Simulation summary

Cu2Fe2Ge4O13 (100) (P2_1/m), O termination above a half-occupied layer of Ge, 2 O, a half-occupied layer of Ge, a half-occupied layer of Ge and Ge; r2SCAN+U; isotropic surface stress f (tensile positive) 2.0 N/m
Si3V5 (100) (I4/mcm), V termination above Si; r2SCAN; isotropic surface stress f (tensile positive) 3.1 N/m
BiPS4 (011) (Ibca), 2 S termination above BiS3; r2SCAN+rVV10; isotropic surface stress f (tensile positive) 0.2 N/m
Ba2NiIrIn4 (Amm2), (010) surface, ending in Ba2NiIrIn4 over Ba2NiIrIn4; r2SCAN; isotropic surface stress f (tensile positive) 0.6 N/m
CoMg2Y (100) (P-1), Mg termination above Y; r2SCAN; isotropic surface stress f (tensile positive) 0.5 N/m
ScTi9N9 (P-1), (010) surface, ending in half a plane of Ti over TiN; r2SCAN; isotropic surface stress f (tensile positive) 0.4 N/m
S3V (001) (P2_1/m), 2 S termination above V; r2SCAN+rVV10; isotropic surface stress f (tensile positive) 0.0 N/m
SrRh5As2 (Immm), (100) surface, ending in SrRh5As2 over SrRh5As2; r2SCAN; isotropic surface stress f (tensile positive) 1.8 N/m
CuDyGe (10-10) (P6_3mc), CuGe termination above 2 Dy; r2SCAN; isotropic surface stress f (tensile positive) 0.8 N/m
YRhGe2 (Immm), (100) surface, ending in YRhGe2 over YRhGe2; r2SCAN; isotropic surface stress f (tensile positive) 2.0 N/m
Cs2Te2 (100) (Pbam), Cs termination above Te; r2SCAN+rVV10; isotropic surface stress f (tensile positive) -0.3 N/m
BaSe4SiSn (10-1) (P2_1/m), Sn termination above Se; r2SCAN+rVV10; isotropic surface stress f (tensile positive) 0.1 N/m
CsCl-type PbTe (211), PbTe termination above PbTe; r2SCAN+rVV10; isotropic surface stress f (tensile positive) 0.0 N/m
In3Zr (112) (I4/mmm), In3Zr termination above In3Zr; r2SCAN; isotropic surface stress f (tensile positive) 1.4 N/m
Ba3In4Sn4 (100) (Immm), Ba3In4Sn4 termination above Ba3In4Sn4; r2SCAN; isotropic surface stress f (tensile positive) -0.1 N/m
In3Rh2Y2 (001) (C2/m), In termination above Y; r2SCAN; isotropic surface stress f (tensile positive) 1.0 N/m
BaS4W (011) (P2_1/c), S termination above S, Ba, W and S; r2SCAN+rVV10; isotropic surface stress f (tensile positive) 0.6 N/m
CuGaHg2S4 (110) (I-4), a half-occupied layer of CuHg termination above S; r2SCAN; isotropic surface stress f (tensile positive) 0.1 N/m
SrCa8Sb6 (R-3), (0001) surface, ending in 3 Ca over 3 Sb; r2SCAN+rVV10; isotropic surface stress f (tensile positive) 0.6 N/m
W3Mo (Fm-3m), (100) surface, ending in half a plane of WMo over 2 W; r2SCAN; isotropic surface stress f (tensile positive) 3.6 N/m
Li2CuO2 (C2/m), (20-1) surface, ending in Li over O; r2SCAN; isotropic surface stress f (tensile positive) 0.6 N/m
Gd3OSc (111) (Pm-3m), a half-occupied layer of O termination above Gd3Sc; r2SCAN; isotropic surface stress f (tensile positive) -1.0 N/m
CaCu5-type NdPt5 (10-10), a half-occupied layer of NdPt termination above Pt; r2SCAN; isotropic surface stress f (tensile positive) 0.6 N/m
Y7Pd2Se2 (Imm2), (100) surface, ending in Y7Pd2Se2 over Y7Pd2Se2; r2SCAN; isotropic surface stress f (tensile positive) 1.4 N/m
Bi6O12W (11-20) (R-3), Bi termination above O and BiO; r2SCAN; isotropic surface stress f (tensile positive) 0.2 N/m
Fe7Co (R-3m), (10-11) surface, ending in half a plane of Fe over Fe, Fe, Fe and Co; r2SCAN; isotropic surface stress f (tensile positive) 2.8 N/m
As2STe2 (10-14) (R-3m), As termination above Te; r2SCAN+rVV10; isotropic surface stress f (tensile positive) -0.1 N/m
KMo2O2Cl7 (C2/c), (010) surface, ending in Cl (out of KCl3) over O2Cl2, 2 Mo, 2 Cl, KCl2 (out of KCl3) and KCl3; r2SCAN+U+rVV10; isotropic surface stress f (tensile positive) 0.0 N/m
SrRhTeO6 (P-31c), (10-12) surface, ending in 4 O over RhTe; r2SCAN; isotropic surface stress f (tensile positive) 0.9 N/m
HfN2Sc2 (10-11) (R-3m), a half-occupied layer of Hf termination above Sc; r2SCAN; isotropic surface stress f (tensile positive) 0.8 N/m
CoNi4 (01-12) (R-3m), Ni termination above Ni and Co; r2SCAN; isotropic surface stress f (tensile positive) 2.0 N/m
Mn6Sn6Tb (10-11) (P6/mmm), 2 Sn termination above 3 Mn; r2SCAN; isotropic surface stress f (tensile positive) 1.3 N/m